DFT results

crystal; case; method; remark; ¹⁷O QCC (C_Q) [MHz]
non-crystalline InGaZnO4 formed by cooling at 270 kelvin per picosecond; "O atom (bonded to 1 In and 2 Ga; 3.24 Å from the defect) at interstitial H (charge -1; as a hydroxyl; nearest metals Ga at 2.3 Å, Ga at 2.8 Å, In at 3.3 Å, In at 3.3 Å and In at 3.6 Å)"; HSE06 on r²SCAN geometries; "such values missed their lab check; a learned potential made the glass; metals trap two of the electrons, and in HSE06 such forms are almost never as stable as charge +1"; 6.65